Simulation summary

a Se vacancy with added H near the interface of amorphous Al2O3 on monolayer WSe2, 1.6 Å into the monolayer WSe2 from interface 1 by HSE06+D3(BJ) (remark: one site in one model; shallow levels aren't counted; the passivant doesn't stay bonded at the defect; includes a wider rearrangement of the stack; the defect moves or rebonds away from this site; its depth differs with its charge) -> most stable charge state for EF at the valence band maximum of monolayer WSe2 1 e, lowest-energy charge state when the Fermi level is at the conduction band edge of the WSe2 monolayer -1 e
ZnO (zinc oxide), Se substituting for O, most stable geometry for each charge state by DFT-HSE06 (remark: it may have changed its form; not checked against measurements) -> formation enthalpy change of the defect in charge state +1 with uniaxial loading along [100] to -1% strain, preferred orientation, Fermi energy at the valence-band edge 41 meV
amorphous InGaZnO_x (In/Ga/Zn molar ratio 3/1/1), In atom (with a share of the trapped electrons; neighbours O at 2.22, 2.25, 2.29 and 2.44 Å; nearest metal Ga at 2.60 Å; 2.46 Å from the defect) at an O vacancy holding one H (charge -1; as H on metal; the missing O was bonded to 4 In; nearest metals In at 2.2 Å, In at 2.3 Å, In at 2.5 Å, In at 2.6 Å and Ga at 3.5 Å) by HSE06 on r²SCAN geometries (remark: such values missed their lab check, which had only other elements; a learned potential made the glass; it may ionize in a larger cell; metals trap two of the electrons, and in HSE06 such forms are almost never as stable as charge +1; the sign means little, as η is near 1) -> ¹¹⁵In quadrupolar coupling constant C_Q -418 MHz, η (EFG) 0.87
α-cristobalite SiO2(101) surface with 4.9 single silanols/nm², etch step (*NH)SiF3 + HF(g) → *NH2 + SiF4(g) (HF breaking the last Si-N back bond), cell area 1.63 nm² by HSE06-D3(BJ)//r²SCAN+rVV10 with a CCSD(T) cluster correction (remark: r2SCAN+rVV10 missed its lab check on barriers; the reference surface relaxed to a lower form; the saddle covers only part of the step) -> activation energy Ea with respect to the adsorbed reactant state 1.07 eV, transition-state energy relative to the separated reactants 0.52 eV, reverse barrier from the adsorbed products 1.21 eV
(110) ZnF2, reaction Zn* + NMe3(g) → Zn(NMe3)* at a top Zn atom (originally bonded to 5 F), 1.65 nm² supercell by RPBE//r²SCAN+rVV10 (remark: not checked against measurements) -> reaction energy for uptake of the ligand -0.41 eV
reaction [Ge(OH)4] + C6H6O3 ⇌ [Ge(C6H5O3)(OH)3(H2O)] in aqueous solution, ligand, in any protonation state: maltolate by r²SCAN-D4/SMD//B3LYP-D4 with no outer waters (remark: not checked against measurements, and ωB97M-V/SMD's mean absolute error on binding constants is 9.3 log units) -> common logarithm of the reaction equilibrium constant at 25 °C 0.2
first-order saddle point on the gas-phase protolysis pathway from WH2(CH3)4 + H2 to WH3(CH3)3 + CH4, singlet-state reaction by ωB97X-D3(BJ) -> interatomic distance R(H-C) of the incipient bond 1.48 Å, Mayer bond order of the forming H-C bond 0.31
amorphous In-Zn oxide (In:Zn = 2:1), O atom (neighbours Zn at 1.94 Å (which has 4 O), In at 2.05 Å (3 O), In at 2.14 Å (5 O); 4.84 Å from the defect) at an O vacancy holding one H (charge 0; as H on metal; the missing O was bonded to 2 In and 2 Zn; nearest metals Zn at 1.8 Å, Zn at 2.1 Å, In at 2.5 Å, In at 2.8 Å and In at 3.1 Å) by HSE06 on r²SCAN geometries (remark: not checked against measurements; a learned potential made the glass; it may ionize in a larger cell; this form is never the stable one in HSE06) -> ¹⁷O isotropic hyperfine coupling constant -68.0 MHz, smallest-magnitude principal component of the oxygen-17 hyperfine interaction -55.5 MHz, intermediate-magnitude ¹⁷O A-tensor principal component -55.8 MHz, ¹⁷O hyperfine tensor eigenvalue of greatest magnitude -92.8 MHz
interstitially incorporated Rh in amorphous Na2Si2O5, charge state +2, ground-state site in each structural model, averaged over models by DFT-r2SCAN (remark: this method missed its lab check; a learned potential made the glass) -> distance from Rh to its nearest neighbor 1.98 Å
CH3CHCH2 adsorbed on the Ir (100) facet by detailed balance with unit sticking on RPBE//rev-vdW-DF2 (remark: the same calculation in rev-vdW-DF2 missed its lab check on binding energies) -> log10 of the desorption rate constant in s⁻¹ at 200 °C 10.6, log10 of the desorption rate constant in s⁻¹ at 300 °C 11.8, log10 of the desorption rate constant in s⁻¹ at 400 °C 12.6
amorphous oxide of Ga and Zn in the atomic ratio 1:2, O atom (bonded to 4 Zn; 3.01 Å from the defect) at interstitial H (charge -1; as a hydroxyl; nearest metals Zn at 2.2 Å, Zn at 2.4 Å, Zn at 2.5 Å, Zn at 2.6 Å and Zn at 2.7 Å) by DFT-r2SCAN (remark: such values missed their lab check; a learned potential made the glass; metals trap two of the electrons, and in HSE06 such forms are almost never as stable as charge +1; includes a lasting rearrangement of the glass; the sign means little, as η is near 1) -> ¹⁷O NMR quadrupolar coupling parameter C_Q -1.90 MHz, η (EFG) 0.97
GaAs (gallium arsenide), defect pair of B substituting for Ga and a H interstitial, charge 0, spin 1/2, about C3v symmetry, nucleus: Ga with 4 As at 2.44 to 2.46 Å, 5.95 Å from the atom with the most spin, mean of 3 alike by PBEsol on HSE06 geometries -> ∫(ρ↑ − ρ↓) dV over the atom's Voronoi cell 0.015 electrons
amorphous SiO2 film on amorphous InGaZnO4, Zn atom (bonded to 3 O at 1.86 to 2.25 Å, 1 Zn at 2.59 Å and 1 Ga at 2.79 Å; 1.7 Å from the defect's centre; 0.8 Å into the amorphous InGaZnO4 from the interface) at an O vacancy (charge 0; 2.2 Å into the amorphous InGaZnO4 from the interface) in a stack by r²SCAN ΔSCF on HSE06 geometries (remark: atoms' shifts narrowly missed their lab check; one small model of the interface) -> ΔEB(Zn 2p) referenced to the average line position inside the a-InGaZnO4 layer without the defect 0.24 eV
NiSi (nickel monosilicide) (No. 62), interstitial B diffusion, 2D migration within the (001) plane, highest saddle point, B with 2 Ni + 3 Si neighbours, host Si relaxed off-site by DFT-r2SCAN -> partial charge on boron from Bader analysis -0.88 e, boron atomic volume V from Bader partitioning 10.2 Å^3
amorphous Ga-Zn oxide (Ga:Zn = 1:5), O atom (bonded to 1 Ga and 3 Zn; 3.87 Å from the defect) at an O vacancy holding one H (charge +1; as H on metal; the missing O was bonded to 4 Zn; nearest metals Zn at 1.9 Å, Zn at 2.0 Å, Zn at 2.0 Å, Zn at 2.4 Å and Zn at 3.1 Å) by LAK on r²SCAN geometries (remark: such values missed their lab check; a learned potential made the glass) -> ¹⁷O NMR quadrupolar coupling parameter C_Q -2.72 MHz
InGaZnO4 (IGZO) (No. 10), defect pair of Sn substituting for Ga and the In vacancy, with an ordered cation distribution, In sublattice site surrounded by 6 O at 2.19 Å on average, net spin moment 2 μB when the charge is +2 and 1 μB when it is +1 by DFT-r2SCAN (remark: the same atoms are lower as another defect; one charge would lose its carrier to a band; this method missed its lab check) -> E(+/2+) - E_VBM -0.10 eV, E_CBM - E(+/2+) 1.89 eV
the reaction HfCp2(NH)* → HfCp(NH)* + (Cp)* on Hf/N-terminated HfN(100) by r²SCAN+rVV10//rev-vdW-DF2 (remark: this method puts whole depositions too far uphill; an adsorbate's ring lies on the surface, and has nearly left its metal) -> reaction energy for separately adsorbed reactants and products -0.26 eV
polar Pca2_1 ZrO2(111) slab between the (0001) faces of two rhenium electrodes shorted together, hcp rhenium constrained to the film's in-plane cell, film 6 cationic layers thick, one domain, sharp interfaces, polarization defined against the cubic fluorite parent by LDA on r²SCAN+rVV10 geometries (remark: the same calculation in HSE06 missed its lab check) -> EC − EF at the interface that the polarisation points away from 1.12 eV, EC − EF at the interface that the polarisation points towards 0.95 eV, hole SBH at the interface on the tail side of the polarization vector 2.66 eV, EF − EV at the interface that the polarisation points towards 2.83 eV
monoclinic hafnium oxide (No. 14), defect pair of Zr substituting for Hf and a N interstitial, charge 0, spin 1/2, about C1 symmetry, nucleus: Zr with 7 O at 2.05 to 2.32 Å and 1 N at 2.73 Å, part of the defect, 2.73 Å from the atom with the most spin by PBEsol on HSE06 geometries (remark: this charge is never the stable one) -> e²qQ/h (⁹¹Zr) -40.4 MHz, ∫(ρ↑ − ρ↓) dV over the atom's Voronoi cell 0.010 electrons
VC (vanadium carbide) (No. 225), B interstitial, lowest-energy site, B coordinated by 4 C and 4 V, B from B2H6 with H2 as by-product by PBEsol on rescaled r²SCAN geometries (remark: not checked against measurements; run without spin, though r2SCAN would give the crystal moments) -> solution energy without ZPE correction 1.64 eV, solution energy E_sol with r²SCAN ZPE 1.34 eV
Cl substituting for Al at the Σ5 (310)[001] symmetric tilt grain boundary in θ-CuAl2, 1.1 solute atoms per nm² by DFT-PBEsol (remark: not checked against measurements; may include another fault beside the boundary) -> lowest segregation energy relative to the same kind of site in bulk CuAl2 (negative if bound) -1.40 eV
F-43m GaP host with zinc incorporated at 3.12% of the gallium lattice positions (7.7×10²⁰ cm⁻³), periodically doped with neutral impurities, r2SCAN cell parameters from before doping, excluding SOC by LAK on r²SCAN geometries (remark: not checked against measurements) -> number of mobile holes per impurity atom 1
intergranular diffusion of Ir along the Σ5 (310)[001] symmetrical tilt boundary in fcc Rh by DFT-PBEsol (remark: the same calculation in r2SCAN missed its lab check) -> energy penalty for substitutional occupancy by Ir relative to its most stable state there 0.00 eV, ΔE_int for Ir (interstitial or interstitialcy, relative to the most stable Ir state there) 1.21 eV
NF3 adsorbed on Si(111), with one CH3 on each top Si atom, coverage 0.87 per nm², intact by HSE06-D3//r²SCAN+rVV10 (remark: not checked against measurements) -> adsorption energy (negative if bound) -0.08 eV
amorphous InGaZnO_x (In/Ga/Zn molar ratio 1/1/2), Ga atom (neighbours O at 1.82, 1.88 and 1.91 Å; nearest metal Zn at 2.89 Å; 4.85 Å from the defect) with the most spin in its sphere at an O vacancy (charge +1; the missing O was bonded to 2 Ga and 1 Zn; nearest metals Ga at 1.9 Å, Zn at 2.3 Å, Ga at 2.4 Å, Zn at 3.1 Å and Ga at 3.5 Å) by LAK on r²SCAN geometries (remark: a learned potential made the glass; this form is never the stable one in HSE06) -> atomic s spin population ρs in the PAW sphere 0.103 electrons, p component of the local spin magnetization in the PAW sphere 0.091 electrons, d contribution to the atomic spin moment inside the PAW sphere 0.010 electrons
interstitially incorporated Ni in amorphous Nb2O5, EF − E_VBM = Eg/2 by HSE06 on r²SCAN geometries (remark: not checked against measurements; a learned potential made the glass) -> equilibrium charge state 2 e
Al(EtCp)Cl2 adsorbed on Al-terminated Ni2Al3(10-11) by rev-vdW-DF2 -> change in zero-point energy upon adsorption -0.05 eV, adsorbate net charge from Bader charge analysis -1.43 e, adsorbate-induced work function change, one adsorbate per 1.93 nm² 0.08 eV, highest-frequency harmonic mode of the adsorbate 3136 cm-1
Mo3Si (trimolybdenum silicide) (No. 223), structure type Cr3Si, shear plane (011), shear direction [100], other σij = 0 by DFT-r2SCAN (remark: past the first instability in r2SCAN) -> shortest interatomic distance d(Mo–Si) at the highest stress for pairs that were neighbours before straining 2.52 Å, maximum Mo–Si bond length at peak stress (bonds as defined in the unstrained crystal) 3.04 Å, min. Mo-Mo distance at max. stress (neighbors defined at zero strain) 2.48 Å, longest Mo–Mo bond length at peak stress (bonds as defined in the unstrained crystal) 2.52 Å
sinoite (disilicon dinitride oxide), defect pair of C substituting for N and C substituting for N, charge 0, spin 1, about C1 symmetry, nucleus: Si with 1 O at 1.63 Å, 2 N at 1.72 to 1.73 Å and 1 C at 1.80 Å, 3.55 Å from the atom with the most spin by r²SCAN on HSE06 geometries -> ∫(ρ↑ − ρ↓) dV over the atom's Voronoi cell 0.014 electrons
(100)-oriented Si0.5Ge0.5 (2×1 surface reconstruction, termination of 1 Cl/dimer atom), one impact of a neutral 25 eV Kr atom, normal incidence, impact parameter 0.53 Å to Cl (2.0 Å above the top) and 1.22 Å to Ge (at the top), slab at 0 K, depths below the host's highest atom, negative above it by r²SCAN molecular dynamics (remark: one trajectory, not a mean) -> net potential-energy increase ΔEp after 1.3 fs -0.02 eV, net potential-energy increase ΔEp after 9.8 fs 0.06 eV, net potential-energy increase ΔEp after 18.5 fs 0.90 eV, net potential-energy increase ΔEp after 27.5 fs 5.21 eV, net potential-energy increase ΔEp after 33.7 fs 9.25 eV, net potential-energy increase ΔEp after 41.1 fs 12.29 eV
polar Pca2₁ HfO2 with cation-site fractions of 3.12% Y and 3.12% V, stress-free, one SQS (Hf30YVO64), homogeneous switching, polar layers become spacers and spacers become polar by DFT-r2SCAN (remark: not checked against measurements; another path to the same state is lower) -> ferroelectric switching barrier 46.7 meV per formula unit
amorphous oxide of In and Ga in the atomic ratio 2:1, In atom (with a share of the trapped electrons; neighbours O at 2.12, 2.19, 2.26, 2.45 and 2.65 Å; nearest metal Ga at 2.79 Å; 1.64 Å from the defect) at an O vacancy (charge 0; the missing O was bonded to 2 In and 1 Ga; nearest metals In at 1.6 Å, Ga at 1.7 Å, In at 2.6 Å, In at 3.3 Å and In at 3.6 Å) by HSE06 ΔSCF on r²SCAN geometries (remark: not checked against measurements; a learned potential made the glass) -> indium 3d core-level binding energy minus its mean value in the film without defects -0.07 eV